BEEF-vdW gives Ru$_{4}$Ir$_{4}$Ni (I4/mmm) (remark: doubtful: it includes the strain energy of another functional's geometry) a formation energy of 0.0 eV per atom.
HSEsol gives a neutral Cr vacancy (site 1 of 2) in Sn$_{2}$Cr$_{3}$Se$_{8}$ (C2/m) (simulation box of 26 atoms) a total spin magnetic moment of the cell of 13.7 μ_B and a largest atomic spin magnetic moment of 3.251 μ_B.
r2SCAN+SOC gives a neutral Au antisite on the Ag site in Pd$_{2}$AuAgSn$_{4}$ (P2/m) (32-atom supercell, referenced to the pure elements) (remark: doubtful: it includes the strain energy of another functional's geometry) an energy of formation of -0.5 eV.
BEEF-vdW predicts that the (110) facet of Zr$_{2}$N (I4$_{1}$/amd) (7.9 Å thick layer) has a calculated bandgap of 0.0 eV.
HSE06 hybrid DFT predicts that vanadium on the Zn site (site 3 of 3) in alpha-zinc phosphide (P4$_{2}$/nmc) (1/24 substitution) has a calculated largest E$_{g}$ near the Fermi energy of 0.827 eV, a calculated occupied-unoccupied gap of 0.827 eV, a total spin magnetic moment of the cell of 3 μ_B and a largest atomic spin magnetic moment of 2.356 μ_B. Measurements on undoped Zn3P2 (tetragonal, P42/nmc) find a band gap of 1.5 eV (direct).
optPBE-vdW gives Ni on the Cu site in BaCu$_{2}$Ga$_{5}$ (Immm) (1/8 substitution) a near-Fermi-level density of states (DOS, window half-width ≈ 0.4 eV) of 0.339 states/eV per atom.
PET-MAD-S 1.6 (machine-learned potential) predicts that the (110) facet of CaZnSn (F$\bar{4}$3m) (9.3 Å thick layer) has a surface energy of 0.8 J m-2.
GGA-PBEsol gives the (010) facet of Ti$_{2}$NiAs (P2$_{1}$/m) (7.1 Å thick layer) a near-Fermi-level density of states (DOS, window half-width ≈ 0.2 eV) of 1.151 states/eV per atom.
HSE12 predicts that the (100) facet of PdAg$_{5}$ (Cmmm) (8.1 Å thick layer) (remark: doubtful: it includes the strain energy of another functional's geometry) has a surface energy of 0.9 J m-2.
r2SCAN+rVV10 gives a neutral Ti antisite on the Ta site in Ti$_{2}$TaAg$_{3}$Al$_{6}$ (I4mm) (simulation box of 48 atoms) a near-Fermi-level density of states (DOS, window half-width ≈ 0.4 eV) of 0.598 states/eV per atom.
GGA-PBEsol predicts that the (100) facet of Be$_{2}$HgZn$_{3}$S$_{6}$ (C2) (5.6 Å thick layer) has a surface energy of 0.6 J m-2.
vdW-DF2 gives a neutral Hf antisite on the Pd site (site 2 of 4) in Hf$_{2}$Pd$_{9}$Bi (P4/mmm) (24-atom supercell, referenced to the pure elements) (remark: doubtful: it includes the strain energy of another functional's geometry) an energy of formation of 2.8 eV.
HSE06 hybrid DFT predicts that Zr substituting for Ca in CaRh2Ge2 (I4/mmm) (1 in 5) has a near-Fermi-level density of states (DOS, window half-width ≈ 0.4 eV) of 0.293 states/eV per atom.
GGA-PBEsol predicts that Mo on the Bi site (site 2 of 3) in Sc$_{3}$Bi$_{2}$Se (C2/m) (1/12 substitution) has a near-Fermi-level density of states (DOS, window half-width ≈ 0.4 eV) of 0.387 states/eV per atom.
GGA-PBEsol gives the (100) surface of NpNi2Ge2 (I4/mmm) (4.0 Å film) (remark: not the ground state) a near-Fermi-level density of states (DOS, window half-width ≈ 0.2 eV) of 1.790 states/eV per atom and a DOS spin polarization near E$_{F}$ of 58.26 %.
HSE06 hybrid DFT predicts that a (010) film of Tl4InI5 (about 10 Å thick, with Ag for the outermost In) has an electron affinity of 2.8 eV.
HSE06+D3 predicts that La4H8Br3Cl (Pm) has a ρ$_{calc}$ of 4.724 g cm⁻³, a mean NN distance of 2.510 angstrom, a lattice parameter along the a axis of 6.947 angstrom, a unit cell dimension b of 4.013 angstrom, a c of 10.82 angstrom and a lattice parameter β (conventional cell) of 102.3 degrees.
r2SCAN-L gives Ta on the Zr site (12-fold site) in Zr$_{5}$Te$_{4}$ (I4/m) (4% Ta doping) a near-Fermi-level density of states (DOS, window half-width ≈ 0.4 eV) of 0.642 states/eV per atom.
HISS gives the (11$\bar{2}$0) facet of TiNbMo$_{2}$N$_{4}$ (P$\bar{6}$m2) (7.1 Å thick layer) a near-Fermi-level density of states (DOS, window half-width ≈ 0.2 eV) of 0.379 states/eV per atom.
r2SCAN meta-GGA predicts that a (100) film of RuIr2Co (about 8 Å thick ({110} on the underlying tetragonal axes), with Pt for the outermost Ru) has a near-Fermi-level density of states (DOS, window half-width ≈ 0.2 eV) of 0.971 states/eV per atom, a DOS spin polarization near E$_{F}$ of -13.56 % and a largest atomic spin magnetic moment of 2.057 μ_B.
HSE06 hybrid DFT gives Ga5P4Sb (Cm) a calculated bandgap of 1.5 eV.
HSE06 hybrid DFT predicts that HCuOF (P2$_{1}$/c) has a lattice parameter along the a axis of 5.084 angstrom, a unit cell dimension b of 6.430 angstrom and a c of 5.333 angstrom.
GGA-PBEsol predicts that a neutral Al vacancy (next to 6 Al, 6 Co and 2 Cu) in Co$_{5}$CuAl$_{6}$ (Cmmm) (simulation box of 36 atoms) has a near-Fermi-level density of states (DOS, window half-width ≈ 0.4 eV) of 0.538 states/eV per atom, a total spin magnetic moment of the cell of 0.000 μ_B, a largest atomic spin magnetic moment of 0.000 μ_B and a DOS spin polarization near E$_{F}$ of 1.55 %.
HSE06 hybrid DFT predicts that the (100) surface of SrCrMn2F8 (Cmmm, #65) (10.5 Å film) (remark: not the ground state) has a calculated bandgap of 2.4 eV.
HSE06 hybrid DFT predicts that the (001) facet of Ni$_{4}$CuSe$_{8}$ (F$\bar{4}$3m) (9.9 Å thick layer) has a calculated bandgap of 0.0 eV.
DFT-LDA predicts that Al substituting for Sn in Mg6GaSn (P4/mmm) (1 in 8) has a near-Fermi-level density of states (DOS, window half-width ≈ 0.4 eV) of 0.338 states/eV per atom.
r2SCAN+rVV10 predicts that the (10$\bar{1}$0) facet of NiNbP$_{2}$ (P6$_{3}$/mmc) (11.6 Å thick layer) has a surface energy of 2.2 J m-2.
r2SCAN meta-GGA gives Al substituting for Zn (site 4 of 4) in Mg2Zn4SSe5 (P3m1) (25% Al) (remark: doubtful: the cells may be in different spin or electronic states, so their differences needn't come from the stated change) a calculated largest E$_{g}$ near the Fermi energy of 1.443 eV.
HSE06 hybrid DFT predicts that the (100) facet of SnTe$_{5}$ (P2/m) (11.0 Å thick layer) has a vacuum work function of 5.4 eV.
SG4 gives Mo on the Hf site (site 4 of 4) in Hf$_{4}$Ti$_{3}$CN$_{6}$ (R3m) (25% Mo doping) a near-Fermi-level density of states (DOS, window half-width ≈ 0.4 eV) of 0.415 states/eV per atom.
HSE06 hybrid DFT gives the (0001) facet of TaRh$_{3}$ (R$\bar{3}$m) (4.4 Å thick layer) a near-Fermi-level density of states (DOS, window half-width ≈ 0.2 eV) of 0.689 states/eV per atom.
rev-vdW-DF2 gives the (001) facet of β-lithium aluminum hydride (7.8 Å thick layer) an ionization potential (IP) of 6.8 eV.